{"formula": "Ia-3 In2O3(100) on I4/mmm SrO2(001)", "xc": "r2SCAN+rVV10 with HSE06 band edges", "valence band offset E_v(film) − E_v(substrate) [eV]": -0.36, "conduction band offset E_c(film) − E_c(substrate) [eV]": -2.46}
{"formula": "P42/mnm GeO2 (110)/P3121 BaZnO2 (01-12) heterojunction", "xc": "r2SCAN+rVV10 with HSE06 band edges", "valence band offset E_v(film) − E_v(substrate) [eV]": -0.96, "conduction band offset E_c(film) − E_c(substrate) [eV]": -1.19}
{"formula": "Pnma Sb2S3 (100) on a Pnma YF3 (010) substrate", "xc": "r2SCAN+rVV10", "work per unit area to separate the interface into two free surfaces [J m⁻²]": 0.29, "shortest interatomic distance across the interface [Å]": 2.84, "interface dipole [eV]": -0.57}
{"formula": "Im-3m Nb (100) on a Cmcm Fe3Al2Si4 (021) substrate", "xc": "r2SCAN+rVV10", "work per unit area to separate the interface into two free surfaces [J m⁻²]": 4.60, "shortest interatomic distance across the interface [Å]": 2.36, "junction contact potential [eV]": -1.13}
{"formula": "Ge-doped type-A CoSi2/Si(111) interface (Ge on Si site)", "case": "1.95×10¹⁴ per cm²", "xc": "HSE", "remark": "an idealized interface; the same calculation in r2SCAN failed its lab check", "electron barrier height [eV]": 0.31, "p-type Schottky barrier height [eV]": 0.85}
{"formula": "F-43m InP (110) with a Fddd TiSi2 (001) overlayer", "xc": "r2SCAN+rVV10 with HSE06 band edges", "remark": "this method failed a lab check: a barrier's change between two metals on one substrate", "Schottky barrier to the conduction band [eV]": 0.60, "Schottky barrier to the valence band [eV]": 0.78}
{"formula": "Cu (001) on a TaSi2 (11−21) (C40 type) substrate", "xc": "r2SCAN+rVV10", "reversible work per unit area to separate the interface into two free surfaces [J m⁻²]": 3.21, "work of adhesion (limited to the metal's work of cohesion) [J m⁻²]": 3.21, "contact angle (CA) [degrees]": 54, "metal–substrate distance [Å]": 1.65}
{"formula": "4H-SiC(0001)/TiC(111) heterointerface with O atoms occupying C sites", "case": "3.05×10¹⁴ per cm²", "xc": "r²SCAN", "remark": "the cell has a built-in field; a lone dopant may differ; an idealized interface; this method failed its lab check on Si and Ge", "electron barrier height [eV]": 0.97, "p-type Schottky barrier height [eV]": 1.63}
{"formula": "P-4m2 HgCdTe2 (100) [zincblende (110)] on a P31c Si3N4 (10-10) substrate", "xc": "r2SCAN+rVV10", "work per unit area to separate the interface into two free surfaces [J m⁻²]": 0.97, "shortest interatomic distance across the interface [Å]": 2.12, "interface dipole [eV]": -0.56}
{"formula": "Pb_Ge or Pb_Si at the Si0.5Ge0.5/Ge(001) heterointerface", "case": "1.55×10¹⁴ per cm²", "xc": "r²SCAN", "remark": "the alloy is an ordered stand-in", "dopant energy on the Ge sublattice deep inside Si0.5Ge0.5, relative to the primary interface site [eV]": 0.07, "dopant energy on the Si sublattice deep inside Si0.5Ge0.5, relative to the primary interface site [eV]": 0.06}
{"formula": "Zn/AlGaN2 (000-1) Schottky contact", "xc": "r2SCAN with HSE06 band edges", "remark": "this method failed its lab check", "Schottky barrier to the conduction band [eV]": 2.08, "Schottky barrier to the valence band [eV]": 2.10}
{"formula": "I4/mmm SrO2 (001) with a Fm-3m ScAs (100) overlayer", "xc": "r2SCAN+rVV10 with HSE06 band edges", "remark": "this method failed a lab check: a barrier's change between two metals on one substrate", "Schottky barrier to the conduction band [eV]": 2.91, "Schottky barrier to the valence band [eV]": 1.80}
{"formula": "P42/m PdS(001) on P-4m2 HgCdTe2(001) [zincblende (100)]", "xc": "r2SCAN+rVV10 with HSE06 band edges", "valence band offset E_v(film) − E_v(substrate) [eV]": -0.29, "conduction band offset E_c(film) − E_c(substrate) [eV]": 0.16}
{"formula": "Ir(001) on TiO2-ended SrTiO3(001) (cubic perovskite structure)", "xc": "r2SCAN+rVV10", "remark": "this method failed a lab check: a work of adhesion's change between two substrates", "reversible work per unit area to separate the interface into two free surfaces [J m⁻²]": 1.96, "work of adhesion (limited to the metal's work of cohesion) [J m⁻²]": 1.96, "contact angle (CA) [degrees]": 117}
{"formula": "P42/mnm MoO2 (101) on a Fm-3m Na2Te (110) substrate", "xc": "r2SCAN+rVV10", "remark": "this method failed a lab check: work of separation", "work per unit area to separate the interface into two free surfaces [J m⁻²]": 0.98}
{"formula": "Mo0.75W0.25S2/WSSe van der Waals heterostructure", "xc": "r2SCAN+rVV10", "interfacial binding energy (E_b) [meV/Å^2]": 18.02, "d_int [Å]": 3.50, "interface dipole [eV]": 0.082}